Calculated properties

At the r2SCAN+rVV10 level, BiCLa₂Mg (#123) shows a bulk elastic modulus of 70 GPa.